Simulation summary

r²SCAN ΔSCF on r²SCAN+rVV10 geometries run on clean m-ZrO2(-111), surface Zr atom (bonded to 6 O, and to O of the adsorbate; 1.1 Å below the adsorbate-free surface's top heavy atom) beside intact adsorbed N2O, coverage 0.75 per nm² (remark: its lab check passed, but had no case like this; less sure for a transition metal in a compound) finished: ΔBE(Zr 3d5/2) vs. the substrate peak = 0.22 eV, ΔBE_initial(Zr 3d5/2) vs. substrate peak = 0.18 eV, screening component of the substrate-referenced zirconium 3d5/2 binding-energy shift = 0.04 eV